Computed values

A (110) thin film of Zr2TiCu (ca. 11 Å thick, outermost copper exchanged for silver) was studied in HSE, where its density of states within about 0.2 eV of the Fermi level equals 0.739 states/eV per atom. Fe2CrO5 (C2/c) was studied in HSE (remark: doubtful: the cells may be in different spin or electronic states, so their differences needn't come from the stated change), where its largest spin moment on one atom equals 2.409 μB. Within rMS-RPBEl, rhombohedral ScMoO2 (R-3m, #166) (remark: doubtful: it includes the strain energy of another functional's geometry) is found to have a formation energy of -1.90 eV/atom. the (110) tetragonal Y4HfN5 surface (I4/m, #87) (16.0 Å thick layer) was studied in GGA-PBEsol, where its work function equals 1.51 eV. Within r²SCAN, orthorhombic Cs3RbBr4F4 (Amm2, #38) is found to have a volume of 30.0 Å³/atom. monoclinic AgHg2InS4 (Cm, #8) was studied in GGA-PBEsol, where its formation energy equals -0.30 eV/atom. tetragonal Ru3RhAl4 (I4/mmm, #139) was studied in HSE, where its density of states within about 0.2 eV of the Fermi level equals 0.406 states/eV per atom. the (110) tetragonal MgZnS2 surface (I-42d, #122) (3.9 Å thick layer) was studied in r²SCAN+D4, where its electron affinity equals 2.96 eV. A neutral Fe vacancy (V_{Fe}) (site 1 of 3) in orthorhombic ScFe12 (Immm, #71) (supercell of 26 atoms, under iron-rich conditions) was studied in r²SCAN, where its formation energy equals 1.95 eV. Within BEEF-vdW, hexagonal LuFe4B (P6/mmm, #191) is found to have a density of states within about 0.4 eV of the Fermi level of 0.772 states/eV per atom, a spin polarisation near the Fermi level of -27.07 % and a largest spin moment on one atom of 2.322 μB. Within HSE06+BSE, tetragonal ZrHfO4 (I41/a, #88) is found to have a refractive index at 589 nm with excitons of 2.295. the (010) monoclinic ScIn2GaN4 surface (C2/m, #12) (4.8 Å thick layer) was studied in GGA-PBEsol, where its surface energy equals 2.13 J/m2.